DFT results

crystal & space group & system & method & result & lab value \\
\hline
NiAg2Cu4 & I4mm & -4.5% biaxial strain in the (001) plane, other dimensions held & PET-OMat-S (machine-learned potential) & energy difference ΔE with respect to the unstrained lattice 50.28 meV atom⁻¹; average in-plane normal stress (+ tensile, − compressive) -15.23 GPa & - \\
monoclinic lead metagermanate & Cm, #8 & uniaxial [100] strain of -1% & LDA & energy difference ΔE with respect to the unstrained lattice 0.388 meV atom⁻¹; applied uniaxial stress (σ > 0 for tension) -0.470 GPa & - \\
bcc iron & Im$\bar{3}$m, #229 & - & LDA & density of states N(E) averaged over approximately E$_{F}$ ± 0.2 eV 1.044 states/eV per atom; avg. Fermi velocity v$_{F}$ 4.201 10⁵ m/s; spin polarization around the Fermi energy 29.95 %; Voigt–Reuss–Hill shear modulus 118.7 GPa; Young's modulus E in the Hill approximation 308.2 GPa; single-crystal elastic constant C11 362.7 GPa & shear modulus 81.6 GPa (293 K), Young's modulus 211 GPa (electrolytic iron), C11 230 GPa (α, single crystal, 298 K) \\
Sr2ZrTiO6 & I4/m & -1% uniaxial strain along [001] & PBEsol & static ε$_{r}$ 92.1 & - \\